Simulation summary

At the PBE0@PBE level, smithsonite (ZnCO3) (space group R-3c) (-0.8% biaxial strain in the (0001) plane) shows a computed smallest direct gap of 7.752 eV. According to LDA, tetragonal Ca4PSbO (space group I4mm) ((001)-plane biaxial strain: +1.6%) has a computed smallest direct gap of 1.237 eV. According to WC, monoclinic Si2GeO6 (space group C2) has a computed smallest direct gap of 4.743 eV. At the rSCAN level, monoclinic Mg3Zn3SSe5 (space group Cm) ((001)-plane biaxial strain: +0.75%) shows a computed smallest direct gap of 2.199 eV.